[r2SCAN] beta-Sn in I41/amd: (ρλ)_ab = 8.360 10⁻¹⁶ Ω m², ρλ along the c-axis = 9.510 10⁻¹⁶ Ω m²
[PBEsol] Mo4CoSi in I422: (ρλ)_ab = 14.12 10⁻¹⁶ Ω m², ρλ along the c-axis = 14.32 10⁻¹⁶ Ω m², ν_VRH = 0.318, polycrystalline longitudinal sound velocity = 6.727 km/s, speed of sound (shear waves, polycrystal) = 3.474 km/s, Debye temperature (elastic) = 481.4 K
[PBEsol] Zn2Sr3Ca in P4mm, tetragonal: (ρλ)_ab = 17.24 10⁻¹⁶ Ω m², ρλ along the c-axis = 22.14 10⁻¹⁶ Ω m², ν_VRH = 0.217, polycrystalline longitudinal sound velocity = 3.424 km/s, speed of sound (shear waves, polycrystal) = 2.059 km/s, Debye temperature (elastic) = 210.2 K
[r2SCAN] PdIr2Zr in P4/mmm, tetragonal: (ρλ)_ab = 8.632 10⁻¹⁶ Ω m², ρλ along the c-axis = 11.34 10⁻¹⁶ Ω m²
[N12] SnBaTe in P-6m2, hexagonal: (ρλ)_ab = 18.89 10⁻¹⁶ Ω m², ρλ along the c-axis = 17.75 10⁻¹⁶ Ω m²
[SOGGA11] ZnCu3 in P4/mmm, tetragonal: (ρλ)_ab = 7.434 10⁻¹⁶ Ω m², ρλ along the c-axis = 8.255 10⁻¹⁶ Ω m²
[r2SCAN] fcc Ca in Fm-3m, -1.5% uniaxial strain along [111]: (ρλ)_ab = 13.10 10⁻¹⁶ Ω m², ρλ along the c-axis = 11.89 10⁻¹⁶ Ω m², strain energy = 1.068 meV atom⁻¹, uniaxial tensile stress (negative in compression) = -0.584 GPa
[r2SCAN] ScCaSe2 in P4/mmm, tetragonal: (ρλ)_ab = 17.14 10⁻¹⁶ Ω m², ρλ along the c-axis = 18.81 10⁻¹⁶ Ω m²
[r2SCAN] AlRh in P4/mmm, tetragonal: (ρλ)_ab = 17.29 10⁻¹⁶ Ω m², ρλ along the c-axis = 17.17 10⁻¹⁶ Ω m²
[r²SCAN+D3(BJ)] AlAgAu2 in R-3m, rhombohedral: (ρλ)_ab = 13.68 10⁻¹⁶ Ω m², ρλ along the c-axis = 14.72 10⁻¹⁶ Ω m²
[r2SCAN] InTi in P4/mmm, tetragonal, on the lattice of TiAl: (ρλ)_ab = 9.618 10⁻¹⁶ Ω m², ρλ along the c-axis = 14.73 10⁻¹⁶ Ω m²
[PBEsol] PdMg2 in I4/mmm, tetragonal: (ρλ)_ab = 9.226 10⁻¹⁶ Ω m², ρλ along the c-axis = 11.30 10⁻¹⁶ Ω m²
[PBEsol] α-Zr in P6_3/mmc, hexagonal: (ρλ)_ab = 14.91 10⁻¹⁶ Ω m², ρλ along the c-axis = 9.520 10⁻¹⁶ Ω m²
[PBEsol] bcc Na, -2.25% biaxial strain in the (111) plane: (ρλ)_ab = 13.68 10⁻¹⁶ Ω m², ρλ along the c-axis = 13.73 10⁻¹⁶ Ω m², mean in-plane stress (negative in compression) = -0.366 GPa
[LDA] PtIrMo in I4mm, tetragonal: (ρλ)_ab = 5.200 10⁻¹⁶ Ω m², ρλ along the c-axis = 19.88 10⁻¹⁶ Ω m²
[PBEsol] Ga3ZnHf2 in R-3m, rhombohedral: (ρλ)_ab = 20.91 10⁻¹⁶ Ω m², ρλ along the c-axis = 24.05 10⁻¹⁶ Ω m², ν_VRH = 0.223, polycrystalline longitudinal sound velocity = 4.783 km/s, speed of sound (shear waves, polycrystal) = 2.857 km/s, Debye temperature (elastic) = 372.4 K